{"compound": "BeHgS2", "space_group": "#122", "method": "r²SCAN", "electron band mass [m_0]": 0.24}
{"compound": "Ca2ZnNBi", "space_group": "P21/m", "method": "GGA-PBEsol", "heat of formation [eV atom⁻¹]": -0.73}
{"compound": "Ag3Cu", "space_group": "#166", "method": "MACE-MPA-0 (machine-learned potential)", "bulk elastic modulus [GPa]": 90}
{"compound": "Zr4InGe", "space_group": "#124", "system": "Cd(In) center, 12.5% Cd doping", "method": "r²SCAN", "lattice parameter a [angstrom]": 6.811, "lattice constant c [angstrom]": 5.549, "⟨d_NN⟩ (dopant site, 10-fold coordination) [angstrom]": 2.964, "relative change in volume per atom [%]": -0.091}
{"compound": "BaSr8MgLa2", "space_group": "#44", "method": "vdW-DF-C09", "remark": "doubtful: it includes the strain energy of another functional's geometry", "heat of formation [eV atom⁻¹]": 0.13}
{"compound": "(001)-oriented RhSbS surface", "space_group": "#198", "system": "9.0-Å-thick slab", "method": "GGA-PBEsol", "VBM depth below vacuum [eV]": 4.87}
{"compound": "TaRh", "space_group": "P2/m", "system": "(001) surface, 4.5 Å film", "method": "GGA-PBEsol", "mean density of states in a window of roughly ±0.2 eV centred on E_F [states/eV per atom]": 1.231}
{"compound": "Mg2Th", "space_group": "Fd-3m", "system": "K substituting for Th, 1 in 8", "method": "GGA-PBEsol", "mean density of states in a window of roughly ±0.4 eV centred on E_F [states/eV per atom]": 0.976}
{"compound": "1T-VS2", "space_group": "P-3m1", "system": "Br substituting for S, 1 in 18", "method": "rVV10", "lattice parameter a [angstrom]": 3.268, "lattice constant c [angstrom]": 5.856, "⟨d_NN⟩ (dopant site, 3-fold coordination) [angstrom]": 2.672, "relative change in volume per atom [%]": 2.236}
{"compound": "V2ReMoS8", "space_group": "#25", "system": "H(i)^0 center, supercell size: 24 atoms", "method": "DFT-LDA", "mean density of states in a window of roughly ±0.4 eV centred on E_F [states/eV per atom]": 0.179}
{"compound": "Pt2Cu3", "space_group": "#84", "system": "Ga(Pt) center, on 1 of 12 sublattice sites", "method": "HSE", "substitution energy [eV]": -1.08}
{"compound": "(100)-oriented Mg2YAu2 surface", "space_group": "#139", "system": "8.1-Å-thick slab", "method": "GGA-PBEsol", "work function φ [eV]": 3.71}
{"compound": "ordered Ba0.5Sr0.5Zn", "space_group": "#160", "system": "Zn(i)^0 center, 28 atoms per supercell, pure elements as reference", "method": "r2SCAN+SOC", "formation energy [eV]": 0.03}
{"compound": "MgTaPt2", "system": "(110) slab, approx. thickness 12 Å, Zn instead of the outermost Mg", "method": "GGA-PBEsol", "work function φ [eV]": 4.81}
{"compound": "(11-20)-oriented Pd2NiAu surface", "space_group": "#166", "system": "6.9-Å-thick slab", "method": "AM05", "work function φ [eV]": 4.54}
{"compound": "SnMoSe4", "space_group": "Cm", "method": "r²SCAN", "mean density of states in a window of roughly ±0.2 eV centred on E_F [states/eV per atom]": 0.412}
{"compound": "Fe4Sb4Se3S", "space_group": "P1", "method": "r²SCAN", "remark": "doubtful", "orientationally averaged effective hole mass (harmonic average) [m_0]": 0.985}
{"compound": "Ba2VPO7", "space_group": "#8", "system": "H(i)^0 center, supercell size: 33 atoms", "method": "r²SCAN", "remark": "doubtful", "calculated width of the largest electronic gap close to E_F [eV]": 2.369}
{"compound": "(100)-oriented Cd5OS4 surface", "space_group": "#119", "system": "8.1-Å-thick slab", "method": "r2SCAN+D3(BJ)", "remark": "doubtful: the cells may differ in a second way, such as a distortion that only some of them made, so their differences needn't come from the stated change", "VBM depth below vacuum [eV]": 6.03}
{"compound": "Fr5AuBr4", "space_group": "#139", "method": "HSE", "calculated energy gap [eV]": 3.01}
{"compound": "(100)-oriented Rh3Pt surface", "space_group": "#139", "system": "5.7-Å-thick slab", "method": "r²SCAN", "work function φ [eV]": 5.14}
{"compound": "In4Ga2PAs5", "space_group": "#25", "system": "V(As)^0 center (site 5 of 5), 24 atoms per supercell, pure elements as reference", "method": "GGA-PBEsol", "formation energy [eV]": 2.29}
{"compound": "Nb2CrPt9", "space_group": "#123", "method": "GGA-PBEsol", "mean density of states in a window of roughly ±0.4 eV centred on E_F [states/eV per atom]": 0.657, "spin polarisation near the Fermi level [%]": 36.13, "maximum atom-resolved spin moment [μB]": 3.357}
{"compound": "LaIrCoO6", "space_group": "#149", "method": "GGA-PBEsol", "frequency of the lowest Γ-point optical mode (negative values denote imaginary frequencies) [cm^-1]": 109.1}
{"compound": "(10-10)-oriented Zn2Al7 surface", "space_group": "#162", "system": "12.7-Å-thick slab", "method": "HISS", "remark": "doubtful: it includes the strain energy of another functional's geometry", "surface energy [J m⁻²]": 1.00}
{"compound": "(100)-oriented TiCuGeSi surface", "space_group": "#129", "system": "5.4-Å-thick slab", "method": "GGA-PBEsol", "surface energy [J m⁻²]": 2.06}
{"compound": "(110)-oriented ZrAg4 surface", "space_group": "#87", "system": "18.5-Å-thick slab", "method": "DFT-LDA", "work function φ [eV]": 4.81}
{"compound": "CsCdTlCl6", "space_group": "P312", "system": "neutral Kr interstitial, 27-atom cell", "method": "DD-r2SCANH", "calculated width of the largest electronic gap close to E_F [eV]": 5.653, "calculated occupied-unoccupied gap [eV]": 5.653}
{"compound": "Au2SnBi", "system": "(001) film, about 8 Å thick ({10-10} on the underlying hexagonal axes), with In for the outermost Bi", "method": "DFT-LDA", "mean density of states in a window of roughly ±0.2 eV centred on E_F [states/eV per atom]": 0.466}
{"compound": "Zr3Co2Zn", "space_group": "#123", "system": "N(i)^0 center, supercell size: 24 atoms", "method": "r2SCAN+rVV10", "mean density of states in a window of roughly ±0.4 eV centred on E_F [states/eV per atom]": 0.825}
{"compound": "Al4NPAs2", "space_group": "#121", "method": "rSCAN", "remark": "doubtful: it includes the strain energy of another functional's geometry", "heat of formation [eV atom⁻¹]": -0.76}
{"compound": "HfTaNb2Ni4Si8", "space_group": "#107", "method": "r²SCAN", "mean density of states in a window of roughly ±0.4 eV centred on E_F [states/eV per atom]": 0.430, "spin polarisation near the Fermi level [%]": -16.39, "maximum atom-resolved spin moment [μB]": 0.429}